Computed values

VPd$_8$ (I4/mmm) by r²SCAN → elastic constant C$_{11}$ 280 GPa, elastic constant C$_{12}$ 104 GPa, elastic constant C$_{13}$ 159 GPa, elastic constant C$_{33}$ 228 GPa, elastic constant C$_{44}$ 96.0 GPa, elastic constant C$_{66}$ 37.8 GPa
WMoTe$_2$Se$_2$ (P$\bar{6}$m2) by r2SCAN+rVV10 → elastic constant C$_{11}$ 165 GPa, elastic constant C$_{12}$ 36.5 GPa, elastic constant C$_{13}$ 11.3 GPa, elastic constant C$_{33}$ 46.6 GPa, elastic constant C$_{44}$ 16.9 GPa
La$_3$Mg$_7$Ag$_4$ (C2/m) by r²SCAN → elastic constant C$_{46}$ 0.0 GPa
P$_2$S$_7$ (P2$_1$/c) by r2SCAN+rVV10 → elastic constant C$_{11}$ 30.6 GPa, elastic constant C$_{12}$ 6.2 GPa, elastic constant C$_{13}$ 4.6 GPa, elastic constant C$_{22}$ 21.3 GPa, elastic constant C$_{23}$ 2.4 GPa, elastic constant C$_{33}$ 36.6 GPa
Ba3SrSb2O9 (P-1) by r²SCAN → elastic constant C$_{45}$ 9.4 GPa, elastic constant C$_{46}$ -0.6 GPa, elastic constant C$_{56}$ 4.0 GPa
Sc$_2$PtSi (Amm2) by r²SCAN → elastic constant C$_{44}$ 41.7 GPa, elastic constant C$_{55}$ 83.0 GPa, elastic constant C$_{66}$ 84.3 GPa
Ba$_2$Ir$_5$B$_4$ (Fmmm) by r²SCAN → elastic constant C$_{11}$ 379 GPa, elastic constant C$_{12}$ 95.0 GPa, elastic constant C$_{13}$ 99.9 GPa, elastic constant C$_{22}$ 259 GPa, elastic constant C$_{23}$ 116 GPa, elastic constant C$_{33}$ 380 GPa
MgMnPtO$_6$ (P$\bar{3}$1c) by r²SCAN → elastic constant C$_{11}$ 356 GPa, elastic constant C$_{12}$ 123 GPa, elastic constant C$_{13}$ 149 GPa, elastic constant C$_{33}$ 272 GPa, elastic constant C$_{44}$ 125 GPa, elastic constant C$_{15}$ -26.6 GPa
lutetium pyrosilicate (P2$_1$/c) by r²SCAN → elastic constant C$_{46}$ -31.6 GPa
CuPd$_2$F$_{11}$ (Ibam) by r2SCAN+rVV10 (remark: elastically unstable) → elastic constant C$_{11}$ 78.1 GPa, elastic constant C$_{12}$ 20.6 GPa, elastic constant C$_{13}$ 31.7 GPa, elastic constant C$_{22}$ 14.7 GPa, elastic constant C$_{23}$ 3.7 GPa, elastic constant C$_{33}$ 58.2 GPa
CaYIr$_4$ (F$\bar{4}$3m) by r²SCAN → elastic constant C$_{11}$ 280 GPa, elastic constant C$_{12}$ 158 GPa, elastic constant C$_{44}$ 89.4 GPa
Cu₂HgSnSeS₃ (#8) by r²SCAN → elastic constant C$_{44}$ 30.8 GPa, elastic constant C$_{55}$ 32.3 GPa, elastic constant C$_{66}$ 14.4 GPa, elastic constant C$_{15}$ -0.8 GPa, elastic constant C$_{25}$ 0.7 GPa, elastic constant C$_{35}$ -0.1 GPa
KFeHBP$_2$O$_9$ (P$\bar{1}$) by r2SCAN+U → elastic constant C$_{44}$ 50.1 GPa, elastic constant C$_{55}$ 45.0 GPa, elastic constant C$_{66}$ 46.3 GPa, elastic constant C$_{14}$ -13.4 GPa, elastic constant C$_{15}$ 1.6 GPa, elastic constant C$_{16}$ -2.1 GPa
NiAl$_2$S$_4$ (P4$_1$22) by r²SCAN → elastic constant C$_{11}$ 184 GPa, elastic constant C$_{12}$ 40.7 GPa, elastic constant C$_{13}$ 77.4 GPa, elastic constant C$_{33}$ 149 GPa, elastic constant C$_{44}$ 71.4 GPa, elastic constant C$_{66}$ 35.9 GPa
CaCoRhSi$_2$ (I$\bar{4}$m2) by r²SCAN → elastic constant C$_{11}$ 246 GPa, elastic constant C$_{12}$ 95.7 GPa, elastic constant C$_{13}$ 69.9 GPa, elastic constant C$_{33}$ 186 GPa, elastic constant C$_{44}$ 85.1 GPa, elastic constant C$_{66}$ 114 GPa
MgCu$_2$P$_2$ (P$\bar{3}$m1) by r²SCAN → elastic constant C$_{11}$ 133 GPa, elastic constant C$_{12}$ 78.5 GPa, elastic constant C$_{13}$ 72.9 GPa, elastic constant C$_{33}$ 133 GPa, elastic constant C$_{44}$ 35.9 GPa, elastic constant C$_{14}$ 13.5 GPa